DFT-PBEsol gives TiO2 in the rutile structure with Ti partially replaced by Pb and Ta (1 and 2, respectively, in 16 formula units) (minimum-energy configuration among those tried, relaxed to σ = 0, SG P1, ideal rutile axes a ≤ b, one domain, 0 K, constant strain) (remark: the same calculation in r2SCAN+rVV10 missed its lab check; the rutile cell can't hold a distortion that may lower it; the cell is polar, so this may be a frozen ferroelectric's response; the gap is narrow, which makes responses unsure; undoped rutile TiO2 comes out much too soft) a mean static dielectric constant ε_0 of 235, a static relative permittivity along the a axis of 161, a static permittivity in the b direction of 166 and a static permittivity parallel to the c axis of 379.

r²SCAN+rVV10 predicts that monoclinic (P21/c) Hf0.25Zr0.75O2 with Ba on 3.12% of the cation sites and compensating vacancies on 1.56% of the O sites (stress-free, one quasi-random Zr24Hf7BaO63 cell) has a mean static dielectric constant at fixed strain of 19.5, a minimum principal static dielectric constant (clamped, constant strain) of 16.1, an intermediate principal value of the clamped static dielectric tensor of 20.8 and a maximum principal value of the clamped static dielectric tensor (constant strain) of 21.7.